Computed values

PBEsol gives a sheet of CoNiO4 a lattice parameter a of 2.788 Å, a lattice parameter b of 4.827 Å, an average nearest-neighbor distance of 1.854 Å and a vertical distance between the top and bottom atoms of 1.859 Å.
MACE-MPA-0 (machine-learned potential) predicts that TiZnO₃ (C2/m) has a formation enthalpy of -2.5 eV/atom. As measured, TiZnO3 (R-3) has a formation enthalpy of -309.1 kcal/mol (298 K).